First-principles data

Zn2SSe (P-4m2), +0.8% biaxial strain in the (001) plane
functional: PBEsol
ε(0): 9.8

YK2BiSeS3 (Pm), using the YTl2BiSeS3 cell parameters
functional: PBEsol
ε(0): 18.6

CaCu2SiS4 (I-42m)
functional: r²SCAN
ε(0): 9.9

magnesium zinc selenide (MgZn2Se3) (P31m)
functional: PBEsol
ε(0): 9.2

SrBiO3 (R3)
functional: PBEsol
ε(0): 18.6

cadmium zinc telluride (CdZn2Te3) (Cc), (001) in-plane biaxial strain of +1.5%, no out-of-plane cell relaxation
functional: r²SCAN
ε(0): 11.2

Ca4AsSe2Cl (I4/mmm)
functional: r2SCAN+D3(BJ)
ε(0): 11.5

YPbO2Cl (I4mm)
functional: PBEsol
ε(0): 25.5

BAl2N3 (Cc), (100) in-plane biaxial strain of +2%, no out-of-plane cell relaxation
functional: PBEsol
ε(0): 10.0

BaPbZnO2Br2 (Cm)
functional: PBEsol
ε(0): 17.0

Be2MgHgSe4 (I-4)
functional: PBEsol
ε(0): 10.9

alpha-PbO2-type germanium oxide, +1.5% [010]/[100] shear strain
functional: r²SCAN
ε(0): 13.1
measured: unstrained GeO2 (phase not stated): static permittivity 7.44 (in the basal plane, 298 K, infrared)

scandium gallium zinc oxide (ScGaZnO4) (R3m), +1.5% equibiaxial strain in (0001)
functional: PBEsol
ε(0): 17.1

barium calcium tin fluoride (BaCaSnF8) (Cm)
functional: r²SCAN
ε(0): 7.5

Be4Se3O (P-43m), +2% strain applied along the [110] axis
functional: r²SCAN
ε(0): 10.4

rock-salt MgSe (Fm-3m), -1.5% uniaxial strain along [111]
functional: r²SCAN
ε(0): 16.5

cesium actinium selenide (CsAcSe2) (P63/mmc), using the CsAcS2 cell parameters
functional: PBEsol
ε(0): 10.6

barium strontium arsenide (BaSr2As2) (P-3m1)
functional: PBEsol
ε(0): 16.8

Ag2ScAlO4 (P-3m1), 1 + 1 superlattice
functional: PBEsol
ε(0): 11.9

BiGaTeO6 (P312)
functional: r2SCAN+D3(BJ)
ε(0): 22.6

strontium lead sulfide (SrPbS2) (P4/mmm)
functional: PBEsol
remark: doubtful
ε(0): 84.2

α-V2O5 (Pmmn), +1% biaxial strain in the (001) plane, other dimensions held
functional: r²SCAN
ε(0): 18.2
measured: unstrained V2O5 (Pmmn): static permittivity 14

Al4GaN3O3 (Pmm2)
functional: PBEsol
ε(0): 7.4

ZnHOF (R3m), input geometry with Cm symmetry
functional: SOGGA11
ε(0): 7.5